DFT results

formula; symmetry; functional; remark; density of states within about 0.4 eV of the Fermi level [states/eV per atom]; highest zone-centre vibration of the computed cell [cm⁻¹]; energy of mixing from TiNbO4 and AlNbO4 in the I-4m2 structure [meV/atom]
TiAlNb2O8; #21; HSE06; doubtful: the run may have ended in a false, metastable or unconverged electronic or spin state; 0.239; 778.2; 5.141